{"formula": "alpha-Al2O3", "sg": "R-3c", "case": "C on Al's site next to Ca on Al's site, charge 0, C1 symmetry", "xc": "PBEsol at r2SCAN's lattice", "average distance between the defect C atom and 2 neighboring O atoms [Å]": 1.274}
{"formula": "bixbyite indium(III) oxide", "case": "Al_In-C_O, C1-symmetric defect with net charge +2", "xc": "HSE06 at r2SCAN's lattice", "remark": "the structure may be metastable in r2SCAN", "average distance between the defect C atom and 2 neighboring O atoms [Å]": 1.276, "average distance between the defect Al atom and 3 neighboring O atoms [Å]": 1.780}